Simulation summary

compound; space group; case; method; remark; result
Cd₂GeSiO₆; R3; +2.4% [0001] uniaxial strain, lateral dimensions fixed; DFT (r2SCAN); -; "E_strain 4.919 meV atom⁻¹; σ (uniaxial, tension positive) 5.924 GPa"
InGaAlP₃; P3m1; +1% biaxial strain parallel to (101̄0); DFT-PBE; -; "E_strain 1.915 meV atom⁻¹; mean in-plane stress σ_∥ (positive = tensile) 1.396 GPa"
Zn₆Te₅S; P31m; -; DFT-PBEsol; -; electron effective mass 0.11 m_0
lithium gallium ditelluride (LiGaTe₂); R3m; -; rev-vdW-DF2; -; "cell parameter a 4.335 Å; length of lattice vector c 18.69 Å; density 5.436 g/cm3; average nearest-neighbor distance ⟨d_NN⟩ 2.754 Å"
CoPtAl5; Cm; -; DFT-PBE; -; density of states within about 0.2 eV of the Fermi energy 0.403 states/eV per atom
CdZrCSe; P3m1; under uniaxial strain of -1% in the [0001] direction; DFT-PBE; -; volume 23 Å³/atom
Ba3LaTaAl3O12; Amm2; -; PW91; doubtful: it includes the strain energy of another functional's geometry; enthalpy of formation -2.9 eV atom⁻¹
AlBP₂; P3̄m1; 1.5 GPa; r2SCAN+D4; -; density of states within about 0.2 eV of the Fermi energy 0.280 states/eV per atom